Calculated properties

Al4GeSiTe2 (I-4, no. 82) by r2SCAN+rVV10 => atomic volume 26.4 Å3/atom
YIn11N12 (Cmc21) by r2SCAN+rVV10 => atomic volume 15.7 Å3/atom
MoNS (P63/mmc) by r2SCAN+rVV10 => atomic volume 13.5 Å3/atom
CaLuB3O7 (Cmm2) by r²SCAN => atomic volume 9.1 Å3/atom